{"formula": "gaseous IrCp(CO)2", "case": "name: dicarbonyl(cyclopentadienyl)iridium", "xc": "binary-encounter-Bethe (BEB) theory on Hartree-Fock orbitals with an ωB97M-V threshold", "remark": "not checked against measurements; Hartree-Fock's electronic state may differ from DFT's", "total electron ionization cross section at 50 eV [Å²]": 18.9, "total electron ionization cross section at 70 eV [Å²]": 20.5, "total electron ionization cross section at 100 eV [Å²]": 20.4, "total electron ionization cross section at 200 eV [Å²]": 16.7, "total electron ionization cross section at 500 eV [Å²]": 10.1, "total electron ionization cross section at 1000 eV [Å²]": 6.21}
{"formula": "gaseous Co(C2H4)", "case": "name: (ethylene)cobalt", "xc": "binary-encounter-Bethe (BEB) theory on Hartree-Fock orbitals with an ωB97M-V threshold", "remark": "not checked against measurements; its ionization threshold is unsure; Hartree-Fock's electronic state may differ from DFT's; a ground state's spin is unsure; spin-contaminated", "total electron ionization cross section at 50 eV [Å²]": 8.73, "total electron ionization cross section at 70 eV [Å²]": 8.97, "total electron ionization cross section at 100 eV [Å²]": 8.64, "total electron ionization cross section at 200 eV [Å²]": 6.99, "total electron ionization cross section at 500 eV [Å²]": 4.30, "total electron ionization cross section at 1000 eV [Å²]": 2.69}
{"formula": "gaseous SrBr", "case": "name: strontium monobromide", "xc": "binary-encounter-Bethe (BEB) theory on Hartree-Fock orbitals with an ωB97M-V threshold", "remark": "not checked against measurements", "total electron ionization cross section at 50 eV [Å²]": 10.2, "total electron ionization cross section at 70 eV [Å²]": 9.42, "total electron ionization cross section at 100 eV [Å²]": 8.24, "total electron ionization cross section at 200 eV [Å²]": 5.67, "total electron ionization cross section at 500 eV [Å²]": 3.00, "total electron ionization cross section at 1000 eV [Å²]": 1.74}
{"formula": "gaseous Mo(C6H6)2", "case": "name: bis(benzene)molybdenum", "xc": "binary-encounter-Bethe (BEB) theory on Hartree-Fock orbitals with an ωB97M-V threshold", "remark": "not checked against measurements; Hartree-Fock's electronic state may differ from DFT's", "total electron ionization cross section at 50 eV [Å²]": 34.6, "total electron ionization cross section at 70 eV [Å²]": 35.7, "total electron ionization cross section at 100 eV [Å²]": 34.1, "total electron ionization cross section at 200 eV [Å²]": 26.5, "total electron ionization cross section at 500 eV [Å²]": 15.3, "total electron ionization cross section at 1000 eV [Å²]": 9.23}
{"formula": "gaseous GeBr", "case": "name: bromogermylidyne radical", "xc": "binary-encounter-Bethe (BEB) theory on Hartree-Fock orbitals with an ωB97M-V threshold", "remark": "not checked against measurements", "total electron ionization cross section at 50 eV [Å²]": 8.31, "total electron ionization cross section at 70 eV [Å²]": 8.11, "total electron ionization cross section at 100 eV [Å²]": 7.36, "total electron ionization cross section at 200 eV [Å²]": 5.30, "total electron ionization cross section at 500 eV [Å²]": 2.88, "total electron ionization cross section at 1000 eV [Å²]": 1.69}
{"formula": "gaseous LuH", "case": "name: lutetium monohydride", "xc": "binary-encounter-Bethe (BEB) theory on Hartree-Fock orbitals with an ωB97M-V threshold", "remark": "not checked against measurements; Hartree-Fock's electronic state may differ from DFT's", "total electron ionization cross section at 50 eV [Å²]": 6.15, "total electron ionization cross section at 70 eV [Å²]": 5.99, "total electron ionization cross section at 100 eV [Å²]": 5.54, "total electron ionization cross section at 200 eV [Å²]": 4.31, "total electron ionization cross section at 500 eV [Å²]": 2.74, "total electron ionization cross section at 1000 eV [Å²]": 1.82}
{"formula": "gaseous HfCp2(NH2)", "case": "name: amidobis(cyclopentadienyl)hafnium", "xc": "binary-encounter-Bethe (BEB) theory on Hartree-Fock orbitals with an ωB97M-V threshold", "remark": "not checked against measurements; Hartree-Fock's electronic state may differ from DFT's", "total electron ionization cross section at 50 eV [Å²]": 28.1, "total electron ionization cross section at 70 eV [Å²]": 29.4, "total electron ionization cross section at 100 eV [Å²]": 28.4, "total electron ionization cross section at 200 eV [Å²]": 22.3, "total electron ionization cross section at 500 eV [Å²]": 13.0, "total electron ionization cross section at 1000 eV [Å²]": 7.87}
{"formula": "gaseous SnH2(NHMe2)", "case": "name: (dimethylamine)dihydridotin", "xc": "binary-encounter-Bethe (BEB) theory on Hartree-Fock orbitals with an ωB97M-V threshold", "remark": "not checked against measurements", "total electron ionization cross section at 50 eV [Å²]": 13.1, "total electron ionization cross section at 70 eV [Å²]": 13.3, "total electron ionization cross section at 100 eV [Å²]": 12.5, "total electron ionization cross section at 200 eV [Å²]": 9.47, "total electron ionization cross section at 500 eV [Å²]": 5.38, "total electron ionization cross section at 1000 eV [Å²]": 3.22}
{"formula": "gaseous Ru(EtCp)(CO)", "case": "name: carbonyl(ethylcyclopentadienyl)ruthenium", "xc": "binary-encounter-Bethe (BEB) theory on Hartree-Fock orbitals with an ωB97M-V threshold", "remark": "not checked against measurements; Hartree-Fock's electronic state may differ from DFT's", "total electron ionization cross section at 50 eV [Å²]": 22.3, "total electron ionization cross section at 70 eV [Å²]": 23.9, "total electron ionization cross section at 100 eV [Å²]": 23.5, "total electron ionization cross section at 200 eV [Å²]": 19.0, "total electron ionization cross section at 500 eV [Å²]": 11.3, "total electron ionization cross section at 1000 eV [Å²]": 6.91}
{"formula": "gaseous AlH(NMe3)", "case": "name: hydrido(trimethylamine)aluminium", "xc": "binary-encounter-Bethe (BEB) theory on Hartree-Fock orbitals with an ωB97M-V threshold", "remark": "not checked against measurements", "total electron ionization cross section at 50 eV [Å²]": 14.5, "total electron ionization cross section at 70 eV [Å²]": 14.8, "total electron ionization cross section at 100 eV [Å²]": 14.0, "total electron ionization cross section at 200 eV [Å²]": 10.7, "total electron ionization cross section at 500 eV [Å²]": 6.09, "total electron ionization cross section at 1000 eV [Å²]": 3.65}
{"formula": "gaseous InCl(NMe2)2", "case": "name: chlorobis(dimethylamido)indium", "xc": "binary-encounter-Bethe (BEB) theory on Hartree-Fock orbitals with an ωB97M-V threshold", "remark": "not checked against measurements", "total electron ionization cross section at 50 eV [Å²]": 20.6, "total electron ionization cross section at 70 eV [Å²]": 22.1, "total electron ionization cross section at 100 eV [Å²]": 21.7, "total electron ionization cross section at 200 eV [Å²]": 17.5, "total electron ionization cross section at 500 eV [Å²]": 10.4, "total electron ionization cross section at 1000 eV [Å²]": 6.38}
{"formula": "gaseous BCl2(OH2)", "case": "name: aquadichloroboron", "xc": "binary-encounter-Bethe (BEB) theory on Hartree-Fock orbitals with an ωB97M-V threshold", "remark": "not checked against measurements", "total electron ionization cross section at 50 eV [Å²]": 10.1, "total electron ionization cross section at 70 eV [Å²]": 10.6, "total electron ionization cross section at 100 eV [Å²]": 10.3, "total electron ionization cross section at 200 eV [Å²]": 8.05, "total electron ionization cross section at 500 eV [Å²]": 4.68, "total electron ionization cross section at 1000 eV [Å²]": 2.83}